Task: estimate the DFT (r2SCAN) result for a random alloy of Ti2Al0.75Ga0.25C in P63/mmc.
Answer: formation energy -0.80 eV per atom

Task: estimate the r2SCAN+U result for Sr3NiScO6 in C2/c.
Answer: formation energy -2.87 eV per atom

Q: What does DFT (r2SCAN) give for a randomly substituted solid solution of Pt3In0.25Zn0.75 in Pm-3m?
A: The formation energy is -0.37 eV per atom.

Task: estimate the r2SCAN+U result for a randomly substituted solid solution of LaNi0.5Fe0.5O3 in R-3c (remark: The cell didn't keep the structure that is given, since the atoms of one kind of site moved 0.15 Å together, so its values are those of a distorted form; One of its two starts of the spins gave no result, and may have been far lower, so its energies are only upper limits).
Answer: formation energy -2.65 eV per atom